Calculated properties

PBEsol ΔSCF on r2SCAN+rVV10 geometries predicts that a surface O atom (bonded to 2 Si, and to Mg of the adsorbate; 1.7 Å below the adsorbate-free surface's top heavy atom) beside the adsorbed product of the step O-Mg(C5H5)* + O3 → O-Mg(C5H5O3)* (earlier: MgCp2 binds at O-H and loses Cp as CpH) on (101) face of alpha-cristobalite SiO2 carrying 4.9 hydroxyls per square nanometre as single silanols (0.61 nm⁻² coverage) (remark: its lab check passed, but had no case like this; the product may have lower forms) has a core-level O 1s binding energy (from the vacuum level of the adsorbate-free surface, calibrated to one measured line) of 538.51 eV and a core-level O 1s binding-energy shift (relative to the substrate's own line) of 0.57 eV.
r2SCAN ΔSCF on r2SCAN+rVV10 geometries predicts that a surface O atom (bonded to 2 Hf, and to Mo of the adsorbate; 0.1 Å below the adsorbate-free surface's top heavy atom; O-Hf 2.16 to 2.19 Å, O-adsorbate Mo 1.92 Å) beside the adsorbed product of the step O-H* + O-MoO2Cl* → (O)2MoO2* + HCl (earlier: MoO2Cl2 binds at O-H and loses Cl as HCl) on hydroxylated monoclinic HfO2(001), with 7.6 bridging OH per nm² (coverage 0.95 per nm²) (remark: its lab check passed, but had no case like this; the product may have lower forms) has a core-level O 1s binding energy (from the vacuum level of the adsorbate-free surface, calibrated to one measured line) of 536.27 eV, a core-level O 1s binding-energy shift (relative to the substrate's own line) of 0.97 eV, an initial-state part of the O 1s shift (relative to the substrate's own line) of 0.93 eV and a final-state (screening) part of the O 1s shift (relative to the substrate's own line) of 0.04 eV.